1. monoclinic Sc₂Cu₂Zn₃ [No. 12], Al(Zn) (12-fold site), 1 in 12: r2SCAN meta-GGA substitution energy E_sub -0.2 eV
2. (101) tetragonal CaSc₄Zn₅ surface [No. 123], 6.6 Å film: r2SCAN+D3(BJ) work function 3.4 eV